Relaxed structures from a DFT study of atomic I adsorbed on Si-terminated NiSi2(111) precovered with 7.8 CO per nm²

They can include metastable forms and reference structures, such as a clean host or a free molecule. Learned potentials proposed many of the starting structures, and made any amorphous part.

A slab (C9INi36O9Si72), relaxed in rev-vdW-DF2 with the first 54 atoms held:
127
Lattice="11.5344 0 0 -5.7672 9.9891 0 0 0 27.5" pbc="T T F"
Si 0 2.22 6
Si 3.845 2.22 6
Si 7.69 2.22 6
Si -1.922 5.55 6
Si 1.922 5.55 6
Si 5.767 5.55 6
Si -3.845 8.879 6
Si 0 8.879 6
Si 3.845 8.879 6
Ni 1.922 1.11 6.785
Ni 5.767 1.11 6.785
Ni 9.612 1.11 6.785
Ni 0 4.44 6.785
Ni 3.845 4.44 6.785
Ni 7.69 4.44 6.785
Ni -1.922 7.769 6.785
Ni 1.922 7.769 6.785
Ni 5.767 7.769 6.785
Si 0 0 7.57
Si 3.845 0 7.57
Si 7.69 0 7.57
Si -1.922 3.33 7.57
Si 1.922 3.33 7.57
Si 5.767 3.33 7.57
Si -3.845 6.659 7.57
Si 0 6.659 7.57
Si 3.845 6.659 7.57
Si 1.922 1.11 9.139
Si 5.767 1.11 9.139
Si 9.612 1.11 9.139
Si 0 4.44 9.139
Si 3.845 4.44 9.139
Si 7.69 4.44 9.139
Si -1.922 7.769 9.139
Si 1.922 7.769 9.139
Si 5.767 7.769 9.139
Ni 0 0 9.924
Ni 3.845 0 9.924
Ni 7.69 0 9.924
Ni -1.922 3.33 9.924
Ni 1.922 3.33 9.924
Ni 5.767 3.33 9.924
Ni -3.845 6.659 9.924
Ni 0 6.659 9.924
Ni 3.845 6.659 9.924
Si 0 2.22 10.709
Si 3.845 2.22 10.709
Si 7.69 2.22 10.709
Si -1.922 5.55 10.709
Si 1.922 5.55 10.709
Si 5.767 5.55 10.709
Si -3.845 8.879 10.709
Si 0 8.879 10.709
Si 3.845 8.879 10.709
Si 3.875 0.009 12.301
Si -1.897 3.317 12.268
Si 1.95 3.298 12.283
Si 5.801 3.317 12.292
Si 0.061 6.65 12.292
Si 3.892 6.63 12.284
Si -3.807 6.652 12.286
Si -5.747 9.968 12.27
Si 1.956 9.983 12.284
Ni 0 2.188 13.032
Ni -1.868 5.54 13.027
Ni -3.823 8.882 13.045
Ni 3.875 8.854 13.028
Ni 3.874 2.228 13.104
Ni 7.739 2.214 13.062
Ni 1.986 5.508 13.08
Ni 5.819 5.533 13.075
Ni 0.033 8.881 13.055
Si 1.925 1.112 13.836
Si 0.039 4.404 13.793
Si 1.957 7.748 13.818
Si -1.896 7.771 13.805
Si 5.797 7.765 13.84
Si 5.82 1.115 13.863
Si 9.629 1.072 13.889
Si 3.913 4.434 13.943
Si 7.752 4.43 13.859
Si -0.095 2.191 15.415
Si -1.816 5.561 15.359
Si -3.791 8.88 15.437
Si 0.023 8.874 15.449
Si 3.859 8.851 15.412
Si 3.839 2.2 15.493
Si 7.781 2.249 15.458
Si 1.977 5.47 15.464
Si 5.846 5.542 15.483
Ni 1.914 1.086 16.118
Ni 5.813 1.117 16.144
Ni 0.057 4.391 16.09
Ni 1.944 7.702 16.099
Ni -1.886 7.763 16.098
Ni 5.802 7.777 16.139
Ni 7.804 4.489 16.172
Ni 9.579 1.021 16.267
Ni 3.957 4.433 16.385
Si 1.827 3.219 16.924
Si 5.916 3.293 16.915
Si 0.028 6.637 16.887
Si -3.767 6.689 16.874
Si 3.876 6.702 16.893
Si 1.896 9.892 16.886
Si -5.727 9.977 16.889
Si -1.892 9.979 16.947
Si -1.786 4.027 17.402
C 9.38 2.183 17.875
C 3.088 3.95 18.155
C 6.226 3.456 18.735
C 7.429 6.744 18.686
C 3.964 6.953 18.718
C 5.719 9.895 18.726
C -0.066 6.028 18.753
C 1.904 9.66 18.755
O 8.926 1.858 18.948
C -1.319 5.077 18.998
O 3.334 4.078 19.305
I -1.972 9.971 19.465
O 0.75 6.279 19.605
O 7.178 6.758 19.812
O 6.398 3.571 19.866
O 4.063 7.118 19.854
O 1.804 9.347 19.854
O 5.575 9.821 19.868
O -1.791 4.941 20.101

A slab (C9INi36O9Si72), relaxed in rev-vdW-DF2 with the first 54 atoms held:
127
Lattice="11.5344 0 0 -5.7672 9.9891 0 0 0 27.5" pbc="T T F"
Si 0 2.22 6
Si 3.845 2.22 6
Si 7.69 2.22 6
Si -1.922 5.55 6
Si 1.922 5.55 6
Si 5.767 5.55 6
Si -3.845 8.879 6
Si 0 8.879 6
Si 3.845 8.879 6
Ni 1.922 1.11 6.785
Ni 5.767 1.11 6.785
Ni 9.612 1.11 6.785
Ni 0 4.44 6.785
Ni 3.845 4.44 6.785
Ni 7.69 4.44 6.785
Ni -1.922 7.769 6.785
Ni 1.922 7.769 6.785
Ni 5.767 7.769 6.785
Si 0 0 7.57
Si 3.845 0 7.57
Si 7.69 0 7.57
Si -1.922 3.33 7.57
Si 1.922 3.33 7.57
Si 5.767 3.33 7.57
Si -3.845 6.659 7.57
Si 0 6.659 7.57
Si 3.845 6.659 7.57
Si 1.922 1.11 9.139
Si 5.767 1.11 9.139
Si 9.612 1.11 9.139
Si 0 4.44 9.139
Si 3.845 4.44 9.139
Si 7.69 4.44 9.139
Si -1.922 7.769 9.139
Si 1.922 7.769 9.139
Si 5.767 7.769 9.139
Ni 0 0 9.924
Ni 3.845 0 9.924
Ni 7.69 0 9.924
Ni -1.922 3.33 9.924
Ni 1.922 3.33 9.924
Ni 5.767 3.33 9.924
Ni -3.845 6.659 9.924
Ni 0 6.659 9.924
Ni 3.845 6.659 9.924
Si 0 2.22 10.709
Si 3.845 2.22 10.709
Si 7.69 2.22 10.709
Si -1.922 5.55 10.709
Si 1.922 5.55 10.709
Si 5.767 5.55 10.709
Si -3.845 8.879 10.709
Si 0 8.879 10.709
Si 3.845 8.879 10.709
Si -1.871 3.339 12.291
Si 1.957 3.289 12.278
Si 5.804 3.315 12.286
Si 0.032 6.645 12.282
Si 3.865 6.636 12.267
Si -3.81 6.664 12.287
Si -1.9 9.958 12.29
Si 1.925 9.976 12.29
Si 5.772 9.966 12.282
Ni 7.749 2.222 13.02
Ni 1.956 5.513 13.031
Ni 5.791 5.546 13.039
Ni 0.038 2.189 13.059
Ni 3.886 2.192 13.058
Ni -1.882 5.573 13.093
Ni 0.011 8.843 13.148
Ni 3.825 8.84 13.054
Ni -3.839 8.882 13.063
Si 5.831 1.109 13.828
Si 9.65 1.084 13.827
Si 0.032 4.401 13.839
Si 3.885 4.416 13.816
Si 7.721 4.443 13.808
Si 5.77 7.764 13.837
Si 1.959 1.101 13.919
Si 1.93 7.702 13.897
Si -1.948 7.78 13.961
Si 3.922 2.18 15.445
Si 7.799 2.266 15.384
Si 2.002 5.476 15.393
Si 5.813 5.541 15.404
Si 3.761 8.846 15.393
Si 0.042 2.121 15.467
Si -1.821 5.543 15.464
Si 0.056 8.82 15.51
Si -3.902 8.889 15.456
Ni 5.898 1.107 16.125
Ni 9.652 1.058 16.142
Ni 0.069 4.35 16.132
Ni 3.936 4.387 16.122
Ni 7.761 4.474 16.099
Ni 5.706 7.764 16.147
Ni 2.022 1.104 16.334
Ni 1.924 7.659 16.346
Ni -1.959 7.784 16.395
Si 3.964 0.034 16.891
Si 1.99 3.339 16.909
Si 5.882 3.329 16.87
Si 0.07 6.466 16.949
Si 3.901 6.578 16.911
Si 7.624 6.632 16.909
Si 7.767 0.1 16.956
Si -1.88 3.295 16.97
Si 5.38 9.759 17.251
C 1.244 0.531 18.049
C -1.169 7.245 18.176
C 1.851 8.614 18.155
C 4.471 0.421 18.632
C 2.202 3.472 18.736
C 5.729 3.527 18.692
C 3.963 6.331 18.73
C 7.232 6.555 18.712
C 4.63 9.222 18.946
O 1.605 0.526 19.187
O -1.425 7.382 19.322
O 1.63 8.299 19.276
I 9.619 3.24 19.496
O 4.768 0.568 19.736
O 5.601 3.587 19.841
O 2.341 3.607 19.873
O 3.922 6.157 19.873
O 7.063 6.577 19.855
O 4.747 9.162 20.093

A slab (C9INi36O9Si72), relaxed in rev-vdW-DF2 with the first 54 atoms held:
127
Lattice="11.5344 0 0 -5.7672 9.9891 0 0 0 27.5" pbc="T T F"
Si 0 2.22 6
Si 3.845 2.22 6
Si 7.69 2.22 6
Si -1.922 5.55 6
Si 1.922 5.55 6
Si 5.767 5.55 6
Si -3.845 8.879 6
Si 0 8.879 6
Si 3.845 8.879 6
Ni 1.922 1.11 6.785
Ni 5.767 1.11 6.785
Ni 9.612 1.11 6.785
Ni 0 4.44 6.785
Ni 3.845 4.44 6.785
Ni 7.69 4.44 6.785
Ni -1.922 7.769 6.785
Ni 1.922 7.769 6.785
Ni 5.767 7.769 6.785
Si 0 0 7.57
Si 3.845 0 7.57
Si 7.69 0 7.57
Si -1.922 3.33 7.57
Si 1.922 3.33 7.57
Si 5.767 3.33 7.57
Si -3.845 6.659 7.57
Si 0 6.659 7.57
Si 3.845 6.659 7.57
Si 1.922 1.11 9.139
Si 5.767 1.11 9.139
Si 9.612 1.11 9.139
Si 0 4.44 9.139
Si 3.845 4.44 9.139
Si 7.69 4.44 9.139
Si -1.922 7.769 9.139
Si 1.922 7.769 9.139
Si 5.767 7.769 9.139
Ni 0 0 9.924
Ni 3.845 0 9.924
Ni 7.69 0 9.924
Ni -1.922 3.33 9.924
Ni 1.922 3.33 9.924
Ni 5.767 3.33 9.924
Ni -3.845 6.659 9.924
Ni 0 6.659 9.924
Ni 3.845 6.659 9.924
Si 0 2.22 10.709
Si 3.845 2.22 10.709
Si 7.69 2.22 10.709
Si -1.922 5.55 10.709
Si 1.922 5.55 10.709
Si 5.767 5.55 10.709
Si -3.845 8.879 10.709
Si 0 8.879 10.709
Si 3.845 8.879 10.709
Si -1.912 3.316 12.288
Si 1.952 3.308 12.279
Si 5.788 3.302 12.28
Si -3.829 6.632 12.297
Si 0.04 6.633 12.3
Si 3.876 6.639 12.284
Si -5.737 9.979 12.277
Si -1.889 9.965 12.276
Si 1.944 9.97 12.281
Ni 0.013 2.212 13.05
Ni 3.87 2.191 13.042
Ni -1.9 5.536 13.05
Ni -3.814 8.863 13.044
Ni 3.879 8.871 13.031
Ni 7.707 2.19 13.077
Ni 1.976 5.512 13.101
Ni 5.777 5.511 13.103
Ni 0.029 8.858 13.062
Si 1.938 1.099 13.832
Si 0.026 4.426 13.843
Si 7.717 4.401 13.849
Si -1.889 7.76 13.85
Si 1.958 7.755 13.846
Si 5.8 7.752 13.842
Si 5.785 1.084 13.894
Si 9.634 1.103 13.867
Si 3.876 4.374 13.941
Si 0.015 2.21 15.428
Si 3.86 2.169 15.426
Si -1.894 5.529 15.43
Si -3.812 8.872 15.415
Si 0.082 8.861 15.447
Si 3.894 8.907 15.357
Si 7.693 2.106 15.479
Si 2.037 5.534 15.492
Si 5.753 5.545 15.479
Ni 1.904 1.092 16.143
Ni 7.712 4.409 16.135
Ni 0.049 4.454 16.147
Ni 9.653 1.095 16.212
Ni -1.885 7.745 16.155
Ni 2.02 7.763 16.162
Ni 5.815 7.784 16.163
Ni 5.716 1.034 16.264
Ni 3.901 4.334 16.423
Si 5.86 3.236 16.928
Si -1.889 3.318 16.867
Si 1.914 3.258 16.915
Si -3.814 6.644 16.871
Si 0.072 6.679 16.866
Si -1.99 9.964 16.887
Si 3.921 6.797 16.98
Si -5.744 9.97 16.955
Si 2.519 9.715 17.443
C 6.484 0.247 17.868
C 3.932 5.302 18.167
C 6.295 3.228 18.724
C 1.518 3.41 18.703
C -1.858 3.502 18.691
C 7.73 6.501 18.702
C -0.019 6.653 18.703
C 0.236 0.23 18.825
C -1.972 9.718 18.781
O 0.183 9.867 18.909
O 3.961 5.052 19.328
I 3.426 8.883 19.715
O 0.697 0.544 19.837
O 1.295 3.513 19.833
O -1.836 3.656 19.838
O -2.398 9.445 19.819
O 6.507 3.278 19.858
O 7.785 6.406 19.854
O -0.127 6.567 19.851

A slab (C9INi36O9Si72), relaxed in rev-vdW-DF2 with the first 54 atoms held:
127
Lattice="11.5344 0 0 -5.7672 9.9891 0 0 0 27.5" pbc="T T F"
Si 0 2.22 6
Si 3.845 2.22 6
Si 7.69 2.22 6
Si -1.922 5.55 6
Si 1.922 5.55 6
Si 5.767 5.55 6
Si -3.845 8.879 6
Si 0 8.879 6
Si 3.845 8.879 6
Ni 1.922 1.11 6.785
Ni 5.767 1.11 6.785
Ni 9.612 1.11 6.785
Ni 0 4.44 6.785
Ni 3.845 4.44 6.785
Ni 7.69 4.44 6.785
Ni -1.922 7.769 6.785
Ni 1.922 7.769 6.785
Ni 5.767 7.769 6.785
Si 0 0 7.57
Si 3.845 0 7.57
Si 7.69 0 7.57
Si -1.922 3.33 7.57
Si 1.922 3.33 7.57
Si 5.767 3.33 7.57
Si -3.845 6.659 7.57
Si 0 6.659 7.57
Si 3.845 6.659 7.57
Si 1.922 1.11 9.139
Si 5.767 1.11 9.139
Si 9.612 1.11 9.139
Si 0 4.44 9.139
Si 3.845 4.44 9.139
Si 7.69 4.44 9.139
Si -1.922 7.769 9.139
Si 1.922 7.769 9.139
Si 5.767 7.769 9.139
Ni 0 0 9.924
Ni 3.845 0 9.924
Ni 7.69 0 9.924
Ni -1.922 3.33 9.924
Ni 1.922 3.33 9.924
Ni 5.767 3.33 9.924
Ni -3.845 6.659 9.924
Ni 0 6.659 9.924
Ni 3.845 6.659 9.924
Si 0 2.22 10.709
Si 3.845 2.22 10.709
Si 7.69 2.22 10.709
Si -1.922 5.55 10.709
Si 1.922 5.55 10.709
Si 5.767 5.55 10.709
Si -3.845 8.879 10.709
Si 0 8.879 10.709
Si 3.845 8.879 10.709
Si -1.9 3.31 12.285
Si 1.95 3.318 12.281
Si 5.79 3.319 12.282
Si -3.822 6.638 12.28
Si 0.01 6.635 12.301
Si 3.863 6.639 12.277
Si -5.734 9.965 12.277
Si -1.886 9.981 12.287
Si 1.946 9.986 12.298
Ni 0.032 2.192 13.03
Ni 5.786 5.535 13.039
Ni 0.03 8.865 13.049
Ni 3.871 8.857 13.046
Ni 3.863 2.213 13.072
Ni 7.709 2.224 13.108
Ni -1.924 5.515 13.103
Ni 1.945 5.534 13.065
Ni -3.804 8.867 13.05
Si 5.772 1.102 13.849
Si 9.64 1.086 13.845
Si 0.026 4.412 13.849
Si -1.892 7.746 13.84
Si 5.805 7.753 13.829
Si 1.96 1.089 13.868
Si 3.871 4.433 13.892
Si 7.676 4.439 13.939
Si 1.952 7.745 13.851
Si 0.073 2.16 15.355
Si 1.94 5.483 15.45
Si 5.792 5.553 15.424
Si 3.899 8.846 15.416
Si -3.784 8.864 15.429
Si 0.045 8.857 15.427
Si 7.766 2.225 15.485
Si 3.817 2.264 15.477
Si -1.914 5.447 15.491
Ni 5.801 1.097 16.135
Ni -1.854 7.71 16.142
Ni 5.84 7.782 16.138
Ni 1.963 1.072 16.213
Ni 9.678 1.054 16.166
Ni 0.026 4.349 16.166
Ni 1.96 7.742 16.158
Ni 3.882 4.515 16.26
Ni 7.651 4.432 16.424
Si 5.716 3.288 16.927
Si 0.06 6.58 16.87
Si -3.822 6.694 16.914
Si 3.935 6.723 16.885
Si -1.874 9.954 16.869
Si 1.969 9.962 16.865
Si -1.763 3.19 16.985
Si -5.715 9.968 16.952
Si 1.457 2.931 17.458
C 2.806 4.242 17.857
C 8.472 3.923 18.174
C 7.562 0.051 18.692
C 5.483 2.915 18.721
C 0.059 6.645 18.709
C -3.523 6.968 18.708
C -1.799 9.834 18.698
C 3.688 6.813 18.778
C 5.909 9.601 18.799
O 2.748 4.896 18.895
O 8.236 4.025 19.334
I 0.301 2.586 19.73
O 7.42 0.045 19.84
O -3.345 7.089 19.844
O 3.654 7.321 19.815
O 5.905 9.088 19.834
O 5.409 2.705 19.854
O 0.012 6.772 19.857
O -1.715 9.753 19.85

A slab (C9Ni36O9Si72), relaxed in rev-vdW-DF2 with the first 54 atoms held:
126
Lattice="11.5344 0 0 -5.7672 9.9891 0 0 0 27.5" pbc="T T F"
Si 0 2.22 6
Si 3.845 2.22 6
Si 7.69 2.22 6
Si -1.922 5.55 6
Si 1.922 5.55 6
Si 5.767 5.55 6
Si -3.845 8.879 6
Si 0 8.879 6
Si 3.845 8.879 6
Ni 1.922 1.11 6.785
Ni 5.767 1.11 6.785
Ni 9.612 1.11 6.785
Ni 0 4.44 6.785
Ni 3.845 4.44 6.785
Ni 7.69 4.44 6.785
Ni -1.922 7.769 6.785
Ni 1.922 7.769 6.785
Ni 5.767 7.769 6.785
Si 0 0 7.57
Si 3.845 0 7.57
Si 7.69 0 7.57
Si -1.922 3.33 7.57
Si 1.922 3.33 7.57
Si 5.767 3.33 7.57
Si -3.845 6.659 7.57
Si 0 6.659 7.57
Si 3.845 6.659 7.57
Si 1.922 1.11 9.139
Si 5.767 1.11 9.139
Si 9.612 1.11 9.139
Si 0 4.44 9.139
Si 3.845 4.44 9.139
Si 7.69 4.44 9.139
Si -1.922 7.769 9.139
Si 1.922 7.769 9.139
Si 5.767 7.769 9.139
Ni 0 0 9.924
Ni 3.845 0 9.924
Ni 7.69 0 9.924
Ni -1.922 3.33 9.924
Ni 1.922 3.33 9.924
Ni 5.767 3.33 9.924
Ni -3.845 6.659 9.924
Ni 0 6.659 9.924
Ni 3.845 6.659 9.924
Si 0 2.22 10.709
Si 3.845 2.22 10.709
Si 7.69 2.22 10.709
Si -1.922 5.55 10.709
Si 1.922 5.55 10.709
Si 5.767 5.55 10.709
Si -3.845 8.879 10.709
Si 0 8.879 10.709
Si 3.845 8.879 10.709
Si -1.873 3.338 12.283
Si 1.956 3.286 12.276
Si 5.804 3.311 12.281
Si 0.032 6.644 12.279
Si 3.865 6.636 12.27
Si -3.809 6.663 12.283
Si -1.898 9.955 12.288
Si 1.925 9.977 12.285
Si 5.771 9.966 12.277
Ni 7.752 2.222 13.031
Ni 1.953 5.51 13.031
Ni 5.794 5.541 13.038
Ni 0.035 2.187 13.07
Ni 3.885 2.184 13.055
Ni -1.883 5.573 13.098
Ni 0.012 8.842 13.144
Ni 3.824 8.845 13.054
Ni -3.837 8.886 13.06
Si 5.834 1.107 13.826
Si 9.649 1.08 13.836
Si 0.031 4.4 13.839
Si 3.886 4.411 13.807
Si 7.722 4.442 13.811
Si 5.771 7.762 13.822
Si 1.955 1.1 13.919
Si 1.932 7.7 13.894
Si -1.944 7.777 13.956
Si 3.919 2.165 15.432
Si 7.813 2.269 15.384
Si 2.01 5.47 15.393
Si 5.817 5.529 15.402
Si 3.763 8.841 15.394
Si -3.896 8.88 15.443
Si 0.024 2.116 15.465
Si -1.81 5.515 15.458
Si 0.063 8.812 15.503
Ni 5.894 1.1 16.118
Ni 0.082 4.338 16.138
Ni 3.943 4.372 16.109
Ni 7.763 4.472 16.117
Ni 5.712 7.752 16.122
Ni 9.647 1.046 16.173
Ni 2.02 1.086 16.328
Ni 1.933 7.65 16.344
Ni -1.952 7.78 16.381
Si 3.964 0.025 16.878
Si 7.754 0.085 16.949
Si 2 3.322 16.885
Si 5.878 3.315 16.856
Si 0.075 6.461 16.939
Si 3.911 6.565 16.905
Si 7.633 6.635 16.885
Si -1.879 3.292 17.006
Si 5.406 9.743 17.223
C 1.249 0.525 18.047
C 1.858 8.598 18.149
C -1.175 7.234 18.161
C 4.464 0.415 18.62
C 2.256 3.453 18.701
C 5.806 3.541 18.676
C 3.984 6.298 18.721
C 7.218 6.587 18.68
C 4.645 9.169 18.915
O 1.589 0.533 19.191
O -1.43 7.358 19.31
O 1.641 8.282 19.27
O 4.756 0.584 19.722
O 2.438 3.546 19.838
O 5.731 3.582 19.831
O 7.063 6.638 19.825
O 3.944 6.117 19.863
O 4.799 9.125 20.06
